Calculated properties

According to harmonic transition-state theory on r2SCAN+rVV10//rev-vdW-DF2, the reaction Al(hfac)(CH3)2* → Al(CH3)2* + hfac* on Al-terminated θ-CuAl2(001) (hfac: hexafluoroacetylacetonate) (remark: the same calculation in rev-vdW-DF2 missed its lab check on barriers) has a log10(k_f/s⁻¹) at 200 °C of 6.3, a log10(k_f/s⁻¹) at 300 °C of 7.5, a log10(k_f/s⁻¹) at 400 °C of 8.3 and a log10 of the reactive sticking coefficient at 300 °C of 0.0.